With GGA-PBE, we obtain for Na3NbO8 (I-42m, tetragonal) (+2% biaxial (001) strain at constant perpendicular cell length) a calculated energy band gap of 2.8 eV.

Calculations on Zr2InS3 (P-3m1, trigonal) (P = 0.5 GPa) with GGA-PBEsol yield a calculated energy band gap of 0.0 eV.